DFT results

Formula  System  Theory  Shortest nonbonded F···Cu distance between adsorbate F and surface Cu [angstrom]
octafluorocyclobutane adsorbed on bare Cu(100)  coverage 0.99 per nm², intact  r²SCAN+rVV10  2.99